First-principles data

According to PBEsol, B2 AgSc (Pm3̄m) (remark: not checked against measurements) has a ρ₀λ figure of merit in the constant-mean-free-path approximation of 10.1 ×10⁻¹⁶ Ω m².
At the HSE06 level, orthorhombic B₃CNb₃ (Cmcm) (r2SCAN cell and atomic positions, with b > a > c) shows a resistivity–mean free path product for transport along a, constant-λ approximation of 12.4 ×10⁻¹⁶ Ω m², a resistivity–mean free path product for transport along b, constant-λ approximation of 39.3 ×10⁻¹⁶ Ω m², a ρ₀λ product along c (constant mean free path approximation) of 13.6 ×10⁻¹⁶ Ω m² and a resistivity × mean free path (constant MFP, based on direction-averaged conductivity) of 16.7 ×10⁻¹⁶ Ω m².
At the LAK level, L21 Au₂InZr (r2SCAN-relaxed structure) shows a ρ₀λ figure of merit in the constant-mean-free-path approximation of 14.6 ×10⁻¹⁶ Ω m².
At the HSE06 level, hexagonal Pt₂Sn₃ (P6₃/mmc) (r2SCAN-relaxed structure) shows a resistivity–mean free path product for transport along a, constant-λ approximation of 11.9 ×10⁻¹⁶ Ω m², a ρ₀λ product along c (constant mean free path approximation) of 29.5 ×10⁻¹⁶ Ω m² and a resistivity × mean free path (constant MFP, based on direction-averaged conductivity) of 14.9 ×10⁻¹⁶ Ω m².
According to LAK, hexagonal Pd₅Sr (P6/mmm) (r2SCAN-relaxed structure) has a resistivity–mean free path product for transport along a, constant-λ approximation of 13.6 ×10⁻¹⁶ Ω m², a ρ₀λ product along c (constant mean free path approximation) of 7.51 ×10⁻¹⁶ Ω m² and a resistivity × mean free path (constant MFP, based on direction-averaged conductivity) of 10.7 ×10⁻¹⁶ Ω m².
At the r²SCAN with spin–orbit coupling level, C15 Pt₂Y (r2SCAN-relaxed structure) shows a ρ₀λ figure of merit in the constant-mean-free-path approximation of 23.8 ×10⁻¹⁶ Ω m².
According to TASK, CaNi2Si (P63/mmc) (remark: not checked against measurements) has a resistivity–mean free path product for transport along a, constant-λ approximation of 7.16 ×10⁻¹⁶ Ω m², a ρ₀λ product along c (constant mean free path approximation) of 43.0 ×10⁻¹⁶ Ω m² and a ρλ averaged over directions at constant λ of 9.91 ×10⁻¹⁶ Ω m².
At the r²SCAN level, orthorhombic LaPt (Cmcm) (r2SCAN-relaxed structure, a < c < b) shows a resistivity–mean free path product for transport along a, constant-λ approximation of 11.5 ×10⁻¹⁶ Ω m², a resistivity–mean free path product for transport along b, constant-λ approximation of 15.1 ×10⁻¹⁶ Ω m², a ρ₀λ product along c (constant mean free path approximation) of 8.53 ×10⁻¹⁶ Ω m² and a resistivity × mean free path (constant MFP, based on direction-averaged conductivity) of 11.1 ×10⁻¹⁶ Ω m².
At the PBEsol level, trigonal Br₂La₂P (P3̄m1) (r2SCAN-relaxed structure) (remark: without dispersion, so weakly bound layers or chains may lie too far apart) shows a resistivity–mean free path product for transport along a, constant-λ approximation of 23.1 ×10⁻¹⁶ Ω m², a ρ₀λ product along c (constant mean free path approximation) of 2090 ×10⁻¹⁶ Ω m² and a resistivity × mean free path (constant MFP, based on direction-averaged conductivity) of 34.5 ×10⁻¹⁶ Ω m².
According to PBEsol, alpha-niobium hemicarbide (Pnma) (r2SCAN-optimized geometry with lattice parameters b < c < a) has a resistivity–mean free path product for transport along a, constant-λ approximation of 45.3 ×10⁻¹⁶ Ω m², a resistivity–mean free path product for transport along b, constant-λ approximation of 40.3 ×10⁻¹⁶ Ω m², a ρ₀λ product along c (constant mean free path approximation) of 30.9 ×10⁻¹⁶ Ω m² and a resistivity × mean free path (constant MFP, based on direction-averaged conductivity) of 37.9 ×10⁻¹⁶ Ω m².
At the LAK level, NbNiB (Cmcm) (r2SCAN structure, axes c < a < b) shows a resistivity–mean free path product for transport along a, constant-λ approximation of 12.0 ×10⁻¹⁶ Ω m², a resistivity–mean free path product for transport along b, constant-λ approximation of 33.4 ×10⁻¹⁶ Ω m², a ρ₀λ product along c (constant mean free path approximation) of 14.5 ×10⁻¹⁶ Ω m² and a resistivity × mean free path (constant MFP, based on direction-averaged conductivity) of 16.5 ×10⁻¹⁶ Ω m².
At the LAK level, tetragonal YZn₁₂ (I4/mmm) (r2SCAN-relaxed structure) shows a resistivity–mean free path product for transport along a, constant-λ approximation of 20.6 ×10⁻¹⁶ Ω m², a ρ₀λ product along c (constant mean free path approximation) of 11.0 ×10⁻¹⁶ Ω m² and a resistivity × mean free path (constant MFP, based on direction-averaged conductivity) of 15.9 ×10⁻¹⁶ Ω m².